Simulation summary

Crystal, System, Theory, Remark, Result
"Mo/o-Hf0.5Zr0.5O2/Mo stack in short circuit ((001)-oriented Pca2_1 film, (110)-oriented metal)", "8 cation planes thick, ordered alloy, bcc Mo strained to fit the film, abrupt single-domain model, polarization counted from cubic fluorite, with 1/6 O added for each outermost cation at its top interface, polarized toward the top interface", r²SCAN+rVV10, not checked against measurements, "out-of-plane zero-field polarization of the structure at the film center, relative to cubic fluorite 54.7 μC cm⁻²; D (mid-film) 54.4 μC cm⁻²; mid-film ε⊥ (vs. bulk clamped to the film's in-plane lattice) -0.1 %; mean out-of-plane polar cation–anion displacement δz in the bulk crystal 0.29 angstrom"
wurtzite Al0.67Sc0.33N(0001) film sandwiched between Al-terminated CoAl(001) electrodes under short-circuit conditions, "8 cation planes thick, ordered alloy with zigzag chains of the rarer cation, CsCl-type CoAl strained to fit the film, abrupt single-domain model", r²SCAN+rVV10, not checked against measurements, zero-field Pz of the mid-film structure (layered hexagonal reference) 111.0 μC cm⁻²; mid-film ε⊥ (vs. bulk clamped to the film's in-plane lattice) 0.6 %; mean out-of-plane polar cation–anion displacement δz in the bulk crystal 0.50 angstrom
a shorted capacitor of wurtzite Al0.67Sc0.33N (0001) between W(110) electrodes, "6 cation planes thick, ordered alloy with zigzag chains of the rarer cation, bcc W strained to fit the film, abrupt single-domain model", r²SCAN+rVV10, not checked against measurements; the film is so thin that its interfaces distort its middle, zero-field Pz of the mid-film structure (layered hexagonal reference) 110.2 μC cm⁻²; D (mid-film) 112.6 μC cm⁻²; mid-film ε⊥ (vs. bulk clamped to the film's in-plane lattice) 0.5 %
Ru(0001)/w-AlN(0001)/Ru(0001) junction in short circuit, "10 cation planes thick, hcp Ru strained to fit the film, abrupt single-domain model", r²SCAN+rVV10, not checked against measurements, zero-field Pz of the mid-film structure (layered hexagonal reference) 135.5 μC cm⁻²; mid-film ε⊥ (vs. bulk clamped to the film's in-plane lattice) 0.1 %; mean out-of-plane polar cation–anion displacement δz in the bulk crystal 0.59 angstrom